DFT results

Within GGA-PBEsol, Ti3InAl2 (P4/mmm) is found to have an electronic DOS in a window of about ±0.2 eV centered on the Fermi energy of 0.867 states/eV per atom, a G_VRH of 69.90 GPa, an E_Hill of 174.7 GPa, an elastic tensor component C11 of 211.4 GPa, an elastic tensor component C12 of 59.87 GPa and an elastic tensor component C13 of 82.58 GPa.
LiAl2BiO6 (R3) was studied in GGA-PBEsol, where its elastic tensor component C44 equals 78.26 GPa, its maximum zone-centre phonon frequency ω_max of the modelled cell equals 689.6 cm^-1, its polycrystalline Poisson's ratio ν (Hill average) equals 0.260, its aggregate compressional wave velocity VP equals 6.634 km s⁻¹, its aggregate shear-wave velocity VS equals 3.780 km s⁻¹ and its elastic Debye temperature θD equals 580.7 K.
Within GGA-PBEsol, W3Se4Te2 (P-3m1) is found to have a calculated VBM–CBM gap of 0.00 eV.
Within MACE-MPA-0 (machine-learned potential), AlGaSe5 (I-4) is found to have a ΔHf of -0.47 eV atom⁻¹.
NbMoSe2Te2 (P3m1) was studied in HSE12s, where its net magnetization equals 0.16 Bohr magnetons per atom.
Within r²SCAN, La2CoGa (R3m) is found to have a frequency of the lowest Γ-point optical mode (negative values denote imaginary frequencies) of 95.82 cm^-1.
Within rev-vdW-DF2, Cs3AuBr2 (I4/mmm) is found to have a bulk modulus K of 11 GPa.
Within MS2, LuBiO4 (C2/c) (remark: doubtful: it includes the strain energy of another functional's geometry) is found to have a ΔHf of -2.13 eV atom⁻¹.
TeP2O6F2 (P-3) (+1% biaxial strain in (0001), no Poisson relaxation) was studied in r2SCAN+D3(BJ), where its calculated smallest valence-to-conduction band gap at the same k-point equals 4.183 eV.
Within TM, Mo4Al3 (P6/mmm) (at the lattice parameters of Nb4Al3) is found to have a calculated VBM–CBM gap of 0.00 eV.
Ga4N3As (Pmm2) was studied in GGA-PBEsol, where its frequency of the lowest Γ-point optical mode (negative values denote imaginary frequencies) equals 85.70 cm^-1.
potassium niobate (R-3) was studied in r2SCAN+D3(BJ), where its εs equals 11.3. Experiment gives KNbO3 (Amm2) a static permittivity of 1000 (single crystal, component paired with r42).
Within SevenNet-0 (machine-learned potential), TiAgAl5 (P4/mmm) is found to have a bulk modulus K of 93 GPa.
BaPdCdGa (R3m) (-2% uniaxial strain along [0001]) was studied in r²SCAN, where its mean atomic volume equals 26.3 Å3/atom.
RbNa2Bi (Fm-3m) was studied in r²SCAN, where its ΔHf equals -0.50 eV atom⁻¹.
Mg3Pd6Ag2Au (C2/m) (biaxially strained by -0.8% in the (001) plane) was studied in GGA-PBEsol (remark: without LO-TO splitting), where its highest-frequency Γ mode without LO–TO splitting equals 262 cm^-1.